DFT results

Task: estimate the HSE result for Ti6In2N (P-3m1).
Answer: E_form -0.6 eV atom⁻¹

Q: What does GAM give for NiCu9 (Cm) (remark: doubtful: it includes the strain energy of another functional's geometry)?
A: The E_form is 0.0 eV atom⁻¹.

Q: What does r²SCAN give for YPo (R-3m)?
A: The E_form is -1.1 eV atom⁻¹.

Task: estimate the r²SCAN result for Pb6CdSnSe8 (P2/m).
Answer: E_form -0.6 eV atom⁻¹